| Compound | System | Theory | Remark | Mean O-site energy relative to the most stable form identified, over all O sites, +2 charge state, local relaxations only [eV] | Site-to-site standard deviation of the energy across all O sites, charge state +2, local relaxation only [eV] |
|---|---|---|---|---|---|
| oxygen vacancy in low-density amorphous InGaZnO₄ (5.53 g/cm³) | 168-atom sample no. 2 | r2SCAN meta-GGA | a learned potential made the glass; not checked against measurements | 1.63 | 0.68 |